Q: What does N12-SX give for Ag2TeI4 (I4/m)?
A: The calculated minimum direct energy gap is 2.406 eV.

Task: estimate the HISS result for a (101̄0)-oriented slab of MgSc₂SnO₆ (about 9 Å thick (on the ordered crystal's own axes)).
Answer: calculated minimum direct energy gap 3.319 eV

Task: estimate the r2SCAN result for FrZnBi(112̄0) surface (P6̄m2) (11.7 Å film).
Answer: calculated minimum direct energy gap 0.717 eV

Task: estimate the HSE12s result for the (110) surface of Sr2AgBi (Fm-3m) (5.6 Å film).
Answer: calculated minimum direct energy gap 0.585 eV

Task: estimate the SG4 result for GeSi₅(001) surface (P2/c) (12.3 Å film, hydrogen-capped).
Answer: calculated minimum direct energy gap 0.996 eV

Q: What does HISS give for In₃As₂Sb(110) surface (Cmc2₁) (13.0 Å film)?
A: The calculated minimum direct energy gap is 1.452 eV.

Q: What does BEEF-vdW give for RaPo₃(100) surface (P4/mbm) (8.2 Å film)?
A: The calculated minimum direct energy gap is 0.906 eV.

Task: estimate the HLE17 result for the (010) surface of NaC (Immm) (16.2 Å film).
Answer: calculated minimum direct energy gap 4.329 eV

Task: estimate the PBEsol result for a (110)-oriented slab of LaCN₂F (about 13 Å thick (on the ordered crystal's own axes), with H for the outermost F).
Answer: calculated minimum direct energy gap 2.721 eV

Q: What does PBEsol+D3(BJ) give for RbCaBrI₂(010) surface (P2₁/m) (6.9 Å film)?
A: The calculated minimum direct energy gap is 3.286 eV.

Q: What does HSE06 give for the (11-20) surface of Cd4SnS4Se (R3m) (7.8 Å film)?
A: The calculated minimum direct energy gap is 1.187 eV.

Task: estimate the HSE06+D3(BJ) result for a two-dimensional crystal of ScBi₄SbTe₉ (Cm) (1 layer).
Answer: calculated minimum direct energy gap 1.713 eV

Task: estimate the PBEsol result for AcHO2 (P21/m).
Answer: calculated minimum direct energy gap 3.389 eV

Q: What does HSE06+D3 give for a two-dimensional crystal of Hf₃TiS₂Se₆ (C2/m) (1 layer)?
A: The calculated minimum direct energy gap is 1.010 eV.

Task: estimate the HSE06 result for the (001) surface of Ca2LaSbO6 (P21/c) (16.5 Å film) (remark: doubtful: the cells may differ in a second way, such as a distortion that only some of them made, so their differences needn't come from the stated change).
Answer: calculated minimum direct energy gap 4.401 eV

Q: What does HISS give for CdHg₄S₂Se₃(100) surface (Imm2) (4.3 Å film)?
A: The calculated minimum direct energy gap is 2.265 eV.